{"formula": "orthorhombic BaNb5O13", "sg": "Pbcm", "xc": "r2SCAN", "barium 5p occupation number per atom": 5.9, "mean energy of the filled barium 5p states measured from the Fermi level [eV]": -13.79, "niobium 4d occupation number per atom": 2.5, "mean energy of the filled niobium 4d states measured from the Fermi level [eV]": -6.74, "oxygen 2p occupation number per atom": 4.9, "mean energy of the filled oxygen 2p states measured from the Fermi level [eV]": -5.62}
{"formula": "tetragonal CaIr2Zn4", "sg": "I4/mmm", "xc": "r2SCAN", "iridium 5d occupation number per atom": 8.5, "mean energy of the filled iridium 5d states measured from the Fermi level [eV]": -2.62, "zinc 3d occupation number per atom": 10, "mean energy of the filled zinc 3d states measured from the Fermi level [eV]": -7.52}
{"formula": "triclinic BaSn2VF8", "sg": "P-1", "xc": "r2SCAN+U", "vanadium 3d occupation number per atom": 3.4, "vanadium 3d band centre (filled states only, valence band top at zero) [eV]": -0.65, "fluorine 2p occupation number per atom": 5.6, "fluorine 2p band centre (filled states only, valence band top at zero) [eV]": -5.99}
{"formula": "orthorhombic C7H7IO", "sg": "Pca21", "xc": "r2SCAN+rVV10", "carbon 2p occupation number per atom": 2.8, "carbon 2p band centre (filled states only, valence band top at zero) [eV]": -5.09, "hydrogen 1s occupation number per atom": 0.7, "hydrogen 1s band centre (filled states only, valence band top at zero) [eV]": -5.85, "oxygen 2p occupation number per atom": 4.2, "oxygen 2p band centre (filled states only, valence band top at zero) [eV]": -4.81}
{"formula": "LaCoAl", "sg": "C2/m", "xc": "r2SCAN", "aluminum 3p occupation number per atom": 2.2, "mean energy of the filled aluminum 3p states measured from the Fermi level [eV]": -2.13}
{"formula": "rhombohedral YAg(SO4)2", "sg": "R-3", "xc": "r2SCAN", "oxygen 2p occupation number per atom": 4.9, "oxygen 2p band centre (filled states only, valence band top at zero) [eV]": -3.11}
{"formula": "tetragonal SrPd4Ag8", "sg": "I4/mmm", "xc": "r2SCAN", "palladium 4d occupation number per atom": 9.5, "mean energy of the filled palladium 4d states measured from the Fermi level [eV]": -2.36, "silver 4d occupation number per atom": 9.9, "mean energy of the filled silver 4d states measured from the Fermi level [eV]": -4.61}
{"formula": "monoclinic FeCH3PO3·H2O", "sg": "P21", "xc": "r2SCAN+rVV10", "phosphorus 3p occupation number per atom": 1.2, "phosphorus 3p band centre (filled states only, valence band top at zero) [eV]": -8.09, "oxygen 2p occupation number per atom": 5.1, "oxygen 2p band centre (filled states only, valence band top at zero) [eV]": -6.29}